clean (110)-oriented RuAl surface, surface Ru atom (bonded to 6 Al and 4 Ru, and to Hf of the adsorbate; 0.1 Å below the adsorbate-free surface's top heavy atom) beside reacted HfCl4 (split into Cl3Hf (on Al and Ru) and Cl (on Al and Ru)), 1.00 nm⁻² coverage by r2SCAN ΔSCF on r2SCAN+rVV10 geometries (remark: its lab check passed, but had no case like this; its calibration, in a metal, may not carry over; other products may be lower) -> core-level Ru 3d5/2 binding energy (from the Fermi level, calibrated to one measured line) 278.82 eV
0.25 ML O(hcp)/Ru(0001)-(2×2), surface Ru atom (bonded to H and 9 Ru; 1.2 Å below the adsorbate-free surface's top heavy atom; one of 2 alike) beside intact adsorbed SiMe2(NMe2)2, 0.99 nm⁻² coverage by RPBE ΔSCF on r2SCAN+rVV10 geometries (remark: its lab check passed, but had no case like this) -> core-level Ru 3d5/2 binding energy (from the Fermi level, calibrated to one measured line) 279.58 eV, core-level Ru 3d5/2 binding-energy shift (relative to the substrate's own line) -0.42 eV